Computed values

Mo₃ReS₈ in No. 25
functional: PBE+D3(BJ)
average volume per atom: 17.2 Å3/atom